Calculated properties

Calculations on AuNCO (Cmcm, No. 63) with evGW0@r2SCAN yield a calculated smallest valence-to-conduction band gap at the same k-point of 2.344 eV.